Calculated properties

[DFT (PBEsol)] B at the Σ17 (410) symmetric tilt grain boundary ([001] tilt axis) in fcc Cu, A = 0.79 nm² per solute (remark: only its sign in r2SCAN was checked against measurements): Rice-Wang ΔW_sep per solute, most favorable free-surface site on either side of the fracture (< 0 embrittling) = 0.56 eV